At the DFT-r2SCAN level, ZnY8Se4S3 in R-3m shows a mean Bader charge (Y) of 1.70 e, a mean Bader charge (Zn) of -2.17 e, a mean Bader charge (Se) of -1.56 e and a mean Bader charge (S) of -1.73 e.

According to r²SCAN+U+rVV10, RhNiCsBr6 in P312 has a mean Bader charge (Cs) of 0.87 e, a mean Bader charge (Ni) of 1.02 e, a mean Bader charge (Rh) of 0.74 e and a mean Bader charge (Br) of -0.44 e.

According to DFT-r2SCAN, CoNb2 in I4/mcm has a mean Bader charge (Nb) of 0.60 e and a mean Bader charge (Co) of -1.20 e.

At the DFT-r2SCAN level, ZrSc3C2Se2 in P3m1 shows a mean Bader charge (Sc) of 1.72 e, a mean Bader charge (Zr) of 1.88 e, a mean Bader charge (C) of -2.20 e and a mean Bader charge (Se) of -1.32 e.